Computed values

When substitutional Sb on the Mo site in amorphous Mo2C (mean over sites) is calculated with r2SCAN (remark: a learned potential made the glass), the net Bader charge of Sb is -0.22 e, the Bader atomic volume of Sb is 18.9 Å^3, the magnetic moment of Sb is 0 Bohr magnetons and the minimum interatomic distance to Sb is 2.60 Å.

When the point defect Sb_i in Ta2N (P-31m) is calculated with r2SCAN, the Sb Bader charge is -0.96 e, the local magnetic moment on Sb is 0 Bohr magnetons, the relaxation volume ΔV_rel is 27.8 Å^3, the minimum Sb-Ta distance is 2.50 Å and the minimum Sb-N distance is 3.17 Å.

When Sb on Ti's site in TiSi (Pnma) is calculated with r2SCAN, the Sb Bader charge is -0.05 e, the local magnetic moment on Sb is 0 Bohr magnetons, the relaxation volume ΔV_rel is 12.9 Å^3, the minimum Sb-Si distance is 2.50 Å and the minimum Sb-Ti distance is 2.92 Å.